First-principles data

HSE06 gives an ultrathin sheet of Bi$_{6}$TeS$_{5}$Se$_{3}$ (remark: doubtful: it includes the strain energy of another functional's geometry) an energy of mixing from Bi2Te2Se and Bi2S2Se as such sheets of -7.841 meV/atom.
PBEsol+D3(BJ) gives a sheet of Bi₂TeSSe (remark: doubtful: the cell and its end members may not have kept one structure) an energy of mixing from Bi2Te2Se and Bi2S2Se as such sheets of 36.05 meV/atom.